Simulation summary

formula  symmetry  system  theory  remark  energy of formation [eV/atom]
Hf1 Mn2 Nb1  Fm-3m, no. 225  -  DFT-PBEsol  -  -0.16
N1 Sc3 Zn1  R-3c, no. 167  -  DFT-PBEsol  -  -1.06
Mo2 Se3 Te1  C2/m, no. 12  2D form, 1-layer  vdW-DF-cx  doubtful: it includes the strain energy of another functional's geometry  -0.50
Ca1 Cu3 Ge3 O12 Si1  R-3, no. 148  -  DFT-r2SCAN  -  -1.79
Al8 Au2 Ca1 Cu2  C2/m, no. 12  -  MACE-MPA-0 (machine-learned potential)  -  -0.30
Ag6 Al1  C2/m, no. 12  -  mBEEF  doubtful: it includes the strain energy of another functional's geometry  -0.06
Al4 Pt1 Rh3  Im-3m, no. 229  -  SCAN  -  -1.28
InGa5Sb3As3  Pmm2  -  DFT-PBEsol  -  -0.17
Pb6 S2 Se1 Te3  C2/m, no. 12  -  DFT (LDA)  doubtful: it includes the strain energy of another functional's geometry  -0.45
Mg1 Ta1 Ti1  P4/nmm, no. 129  -  DFT-HSE06  -  0.07
B1 C3 V2 W2  Cm, no. 8  -  PET-OMAD-S (machine-learned potential)  -  -0.04
AuAgIn4  P4/mmm  -  OFR2  doubtful: it includes the strain energy of another functional's geometry  -0.18
As1 Mn2 P1  Pmn21, no. 31  -  DFT-r2SCAN  doubtful: it includes the strain energy of another functional's geometry  -0.36
Ge1 Hf2 O8 Si1  I-4m2, no. 119  -  SevenNet-0 (machine-learned potential)  -  -2.92
Cu3 Ga2 Y2  C2/m, no. 12  -  DFT-r2SCAN  -  -0.46
Rb4 Sb4 Ti1 Zr1  I222, no. 23  -  DFT-PBEsol  -  -0.43
Sb3 Se1 Te1  P2/m, no. 10  -  DFT-PBEsol  -  -0.08
Cu1 S2 Y1  P3m1, no. 156  -  MS1  doubtful: it includes the strain energy of another functional's geometry  -1.45
Ga4 In5 Zn1  C2/m, no. 12  -  DFT-r2SCAN  -  0.09
Pt3 W1  P63/mmc, no. 194  -  DFT-r2SCAN  -  -0.22
Ga1 Mg5 Pt4  C2/m, no. 12  -  DFT-HSE06  -  -0.79
Rb2CaZn2SeS3  Cm  -  DFT-PBEsol  -  -1.26
C1 Ga3 N2 P1 Si1  Pm, no. 6  -  MS-B86bl  -  -0.14
Hf1 Rh1 Sc1 Zn1  P4mm, no. 99  -  DFT-PBEsol  -  -0.60
Au2 Ge3 Sr2  Cmcm, no. 63  -  DFT-PBEsol  -  -0.58
Au1 Ge1 La1 Zn2  I4mm, no. 107  -  AM05  doubtful: it includes the strain energy of another functional's geometry  -0.53
Ba4 S5 Sn1  I4/m, no. 87  -  SCAN  doubtful: it includes the strain energy of another functional's geometry  -2.00
As3 P1 Rh4 Ti4  P-43m, no. 215  -  vdW-DF3-opt2  -  -0.90
Cu1 In1 Sn1  R-3m, no. 166  -  MS0  doubtful: it includes the strain energy of another functional's geometry  -0.07
RuCuZn2  R-3m  -  DFT-HSE06  doubtful: it includes the strain energy of another functional's geometry  0.00
Au1 Sr2  Pnnm, no. 58  -  DFT-r2SCAN  -  -0.59
Pd4 Ti1  I4/m, no. 87  -  PET-MAD-S 1.6 (machine-learned potential)  -  -0.53